Simulation summary

formula & symmetry & system & functional & result \\
\hline
AlPt$_3$ & Pm-3m & Mn$_{Pt}$, on 1 of 24 sublattice sites & DFT-PBEsol & density of states within about 0.4 eV of the Fermi level 0.529 states/eV per atom; spin polarisation near the Fermi level 10.57 %; net spin moment of the cell 4.036 μB; largest spin moment on one atom 3.520 μB \\
Ti$_7$CN$_6$ & C2/m & v$_{Ti}^{×}$ (site 1 of 4), supercell size: 42 atoms & SG4 & density of states within about 0.4 eV of the Fermi level 0.351 states/eV per atom \\